At the r²SCAN+rVV10 level, one Cu atom on free-standing monolayer 1T-HfS2 with two S vacancies, one in each face and as close as they can be (at the transition state for passing through) shows an out-of-plane distance from the centre plane of the sheet of 0.40 angstrom, a Bader charge on the Cu atom of -0.48 e, a minimum Cu–Hf separation of 2.51 angstrom and a deformation energy, E_def, of the 2D sheet of 0.19 eV.

At the r²SCAN+rVV10 level, single Cr atom on freestanding pristine monolayer TiS₂ in the 1T phase (TS for passing through the sheet) shows an out-of-plane distance from the centre plane of the sheet of 0.41 angstrom, a Bader charge on the Cr atom of 1.01 e, a Cr magnetic moment (Hirshfeld) of 2.68 μB, a total magnetic moment of 2 μB, a minimum Cr–S separation of 2.28 angstrom and a minimum Cr–Ti separation of 2.51 angstrom.